We ran r2SCAN on SnCo3B (#221) and found that its elastic modulus c11 is 383 GPa, its elastic modulus c12 is 91.2 GPa and its elastic modulus c44 is 73.0 GPa.
We ran r2SCAN on Zn2Ir2CoFeTa2 (#115) and found that its modulus of the Fe atomic spin moment with SO coupling is 2.09 μB and its modulus of the Co atomic spin moment with SO coupling is 1.47 μB.